Computed values

crystal & symmetry & case & theory & remark & result \\
\hline
NiIr7 & Fm-3m, No. 225 & - & PBEsol+DMFT & - & highest long-lived on-site d-electron moment in the paramagnetic (PM) phase 0.332 μB; maximum equal-time d-shell moment 1.049 μB; quasiparticle mass renormalisation 1.191 \\
MnGe4SSe4 & R3m, No. 160 & - & DFT-PBEsol & not the ground state; without LO-TO splitting & top zone-centre optical mode 225 cm-1 \\
Ti3MoCuNi & I4/mmm, No. 139 & under biaxial strain of -1% in the (110) plane & DFT-PBEsol & - & electronic density of states near the Fermi level (within about 0.4 eV) 1.077 states/eV per atom; elastic strain energy 1.622 meV per atom; mean in-plane stress σ_∥ (positive = tensile) -1.861 GPa \\
Zr3Mn2Pd & P4/mmm, No. 123 & - & DFT (r2SCAN) & - & lowest optical-branch frequency at the BZ center (negative for an imaginary mode) 70.98 cm-1 \\